First-principles data

Compound & Case & Method & Remark & Reactive adsorption energy from the gas (negative if exothermic) [eV] \\
\hline
CF$_2$ on W(110) precovered with 0.5 ML O in threefold hollow sites, (2×1) cell & coverage 0.88 per nm², reacted: split into CF (on W) and F (on W), 1 C-F bond opened & rev-vdW-DF2 & not checked against measurements; other products may be lower & -3.82 \\
AsCl$_3$ adsorbed on the clean Cu(111) surface & coverage 1.14 per nm², reacted: split into As (on Cu) and 3 × Cl (on Cu), 3 As-Cl bonds opened & rev-vdW-DF2 & the same calculation in r2SCAN+rVV10 missed its lab check; other products may be lower & -3.49 \\
SiH2(NHtBu)2 adsorbed on bare Si(100), with buckled dimers (p(2×2)) & coverage 0.42 per nm², reacted: split into SiC8H21N2 (on Si) and H (on Si), 1 Si-H bond opened & ωB97M-V//r²SCAN+rVV10 & the same calculation in r2SCAN+rVV10 missed its lab check; other products may be lower & -3.66 \\
hexafluoroacetylacetone (enol) adsorbed on amorphous Si3N4 with 4.3 NH2 and 4.3 NH per nm² & coverage 0.86 per nm², reacted: split into C5HO2F6 (unbound) and H (on N), 1 O-H bond opened & HSE06-D3//r²SCAN+rVV10 & not checked against measurements; one small patch, and a learned potential made the glass; the surface is metastable, as it has a lower form; other products may be lower & -1.42 \\
AlEt3 adsorbed on bare Co(0001) & coverage 1.19 per nm², reacted: split into AlC4H10 (on Co) and C2H5 (on Co), 1 Al-C bond opened & rev-vdW-DF2 & the same calculation in r2SCAN+rVV10 missed its lab check; counts from the monomer, though the vapour can be largely dimers; other products may be lower & -1.93 \\
3-hexyne adsorbed on amorphous SiO2 with 4.1 Si-CH3 per nm² & coverage 0.69 per nm², reacted: C7H13 (with CH3 from the surface, on Si) & rev-vdW-DF2//r²SCAN+rVV10 & not checked against measurements; one small patch, and a learned potential made the glass; other products may be lower & -1.52 \\
AlH3(NMe3) adsorbed on Ru(0001), with a quarter layer of O in hcp hollows (2×2) & coverage 0.99 per nm², reacted: split into AlC3H11N (on O and Ru) and H (on Ru), 1 Al-H bond opened & rev-vdW-DF2 & not checked against measurements; other products may be lower & -3.78 \\
SiMe3Cl adsorbed on fluorinated monoclinic HfO2(001), with 7.6 bridging F per nm² & coverage 0.95 per nm², reacted: split into SiC3H9 (on O) and Cl (on Hf), 1 Si-Cl bond opened & RPBE-D3//r²SCAN+rVV10 & not checked against measurements; one of several forms of this termination; the surface is metastable, as it has a lower form; other products may be lower & -0.93 \\
SiH$_2$I$_2$ on unpassivated CoSi$_2$(111), Si-Co-Si trilayer-terminated & coverage 0.91 per nm², reacted: split into SiH2 (on Co and Si) and 2 × I (on Co and Si), 2 I-Si bonds opened & vdW-DF2 & not checked against measurements; other products may be lower & -1.00 \\
TiBr4 adsorbed on bare RuAl(110) & coverage 1.00 per nm², reacted: split into TiBr3 (on Al and Ru) and Br (on Ru), 1 Br-Ti bond opened & r²SCAN+rVV10 & this method missed its lab check; other products may be lower & -4.02 \\
SiH$_4$ on the bare surface of amorphous InGaZnO$_4$ & coverage 0.86 per nm², reacted: split into SiH3 (on O) and H (on Ga), 1 Si-H bond opened & rev-vdW-DF2//r²SCAN+rVV10 & not checked against measurements; one small patch, and a learned potential made the glass; other products may be lower & -1.81 \\
Si$_2$H$_6$ precursor or reactant on an unpassivated α-Al$_2$O$_3$(0001) surface & coverage 0.73 per nm², reacted: split into Si2H5 (on O) and H (on Al), 1 Si-H bond opened & ωB97M-V//r²SCAN+rVV10 & not checked against measurements; other products may be lower & -1.39 \\
O$_3$ on pristine cubic (bixbyite) In$_2$O$_3$(111) & coverage 0.56 per nm², reacted: split into O2 (on In) and O (on In and O), 1 O-O bond opened & HSE06-D3//r²SCAN+rVV10 & other products may be lower & -1.41 \\
H2O adsorbed on bare bixbyite Y2O3(111) & coverage 0.52 per nm², reacted: split into OH (on Y) and H (on O), 1 O-H bond opened & ωB97M-V//r²SCAN+rVV10 & other products may be lower & -2.60 \\
HF on clean AlN(10$\bar{1}$0) & coverage 1.08 per nm², reacted: split into F (on Al) and H (on N), 1 F-H bond opened & r²SCAN+rVV10 & not checked against measurements & -3.68 \\
Ta(NMe2)5 adsorbed on bare C54-TiSi2(001) & coverage 0.64 per nm², reacted: split into TaC8H24N4 (on Si and Ti) and C2H6N (on Ti), 1 Ta-N bond opened & optB88-vdW & not checked against measurements; the thin slab distorts; the surface is metastable, as it has a lower form; other products may be lower & -3.59 \\
RuO$_4$/freestanding 1L-MoS$_2$ with V_S in the top S plane at a concentration of 1 per 16 sites of that plane & coverage 0.72 per nm², reacted: split into RuO3 (unbound) and O (on Mo), 1 Ru-O bond opened & RPBE-D3//r²SCAN+rVV10 & not checked against measurements; other products may be lower & -2.46 \\
Mo(NMe2)4 adsorbed on bare θ-TaN(0001), ending in Ta & coverage 1.12 per nm², reacted: split into MoC6H18N3 (on Ta) and C2H6N (on Ta), 1 Mo-N bond opened & r²SCAN+rVV10 & this method missed its lab check; the surface is metastable, as it has a lower form; other products may be lower & -5.66 \\
BCl$_3$ adsorbed on the clean Ni(111) surface & coverage 1.20 per nm², reacted: split into BCl2 (on Ni) and Cl (on Ni), 1 B-Cl bond opened & r²SCAN+rVV10 & this method missed its lab check; other products may be lower & -2.27 \\
trisilylamine adsorbed on bare MgO(100) & coverage 0.71 per nm², reacted: 2 of its Si on 1 O, its N on 1 Mg, 3 of its H on 1 Mg, rearranged, and in the adsorbate 1 Si-H bond opened and 1 Si-H bond formed & HSE06-D3//r²SCAN+rVV10 & not checked against measurements; other products may be lower & -2.14 \\
GeH$_4$ on a clean germanium (100) surface, p(2×2) reconstruction with asymmetric (buckled) dimers & coverage 0.78 per nm², reacted: split into GeH3 (on Ge) and H (on Ge), 1 Ge-H bond opened & r²SCAN+rVV10 & this method missed its lab check; other products may be lower & -1.38 \\
HCl on the clean rutile GeO$_2$(110) surface & coverage 0.93 per nm², reacted: split into Cl (on Ge) and H (on O), 1 Cl-H bond opened & HSE06-D3//r²SCAN+rVV10 & not checked against measurements; depends on the slab's thickness & -1.86 \\
F2 adsorbed on a free monolayer of WSe2 & coverage 0.66 per nm², reacted: split into 2 × F (on Se), 1 F-F bond opened & HSE06-D3//r²SCAN+rVV10 & not checked against measurements & -1.80 \\
ZnEt2 adsorbed on bare Pd(111) & coverage 0.95 per nm², reacted: split into ZnC2H5 (on Pd) and C2H5 (on Pd), 1 Zn-C bond opened & rev-vdW-DF2 & the same calculation in r2SCAN+rVV10 missed its lab check & -2.40 \\
AlMe3 adsorbed on bare tetragonal SrTiO3(001), TiO2-ended & coverage 0.83 per nm², reacted: split into AlCH3 (on O and Sr) and 2 × CH3 (on Ti), 2 Al-C bonds opened & r²SCAN+rVV10 & not checked against measurements; the real surface's reconstruction is left out; counts from the monomer, though the vapour can be largely dimers; other products may be lower & -3.32 \\
MeOH adsorbed on bare hexagonal La2O3(0001) & coverage 0.83 per nm², reacted: split into CH3O (on La) and H (on La and O), 1 O-H bond opened & HSE06-D3//r²SCAN+rVV10 & other products may be lower & -0.95 \\
SiH$_4$(ads) on bare monoclinic-phase ZrO$_2$(001) & coverage 0.93 per nm², reacted: split into SiH3 (on O and Zr) and H (on Zr), 1 Si-H bond opened & HSE06-D3//r²SCAN+rVV10 & not checked against measurements; the surface is metastable, as it has a lower form; other products may be lower & -2.05 \\
AlMe3 adsorbed on bare Si0.5Ge0.5(100), with buckled dimers (p(2×2)) & coverage 0.82 per nm², reacted: split into AlC2H6 (on Ge and Si) and CH3 (on Si), 1 Al-C bond opened & r²SCAN+rVV10 & this method missed its lab check; one random arrangement of the alloy; counts from the monomer, though the vapour can be largely dimers & -2.45 \\
AlCl3(ads) on surface-fluorinated wurtzite-structure ZnO(10-10) with 11.9 F per 100 Å² & coverage 0.75 per nm², reacted: split into AlCl2 (on F and O) and Cl (on Zn), 1 Al-Cl bond opened & RPBE-D3//r²SCAN+rVV10 & not checked against measurements; counts from the monomer, though the vapour can be largely dimers; the surface is metastable, as it has a lower form; other products may be lower & -1.92 \\
atomic Cl adsorbed on zinc-blende ZnS(110), with one H2S for each top Zn, a third of them split into SH and H & coverage 0.82 per nm², reacted: on 1 Zn, H2S came loose from the slab, and in the surface 1 S-Zn bond opened & rev-vdW-DF2//r²SCAN+rVV10 & not checked against measurements; the surface is metastable, as it has a lower form; other products may be lower & -1.86 \\
HfI4 adsorbed on bare α-MoO3(010) & coverage 0.77 per nm², reacted: its Hf on 2 O, 1 of its I on 1 O, rearranged, and in the adsorbate 1 I-I bond formed & rev-vdW-DF2//r²SCAN+rVV10 & not checked against measurements; electrons probably enter the slab's conduction band, so it's sensitive to the cell and method; other products may be lower & -0.80 \\
GeH4 adsorbed on bare Rh(111) & coverage 1.01 per nm², reacted: split into GeH (on Rh) and 3 × H (on Rh), 3 Ge-H bonds opened & r²SCAN+rVV10 & this method missed its lab check & -3.99 \\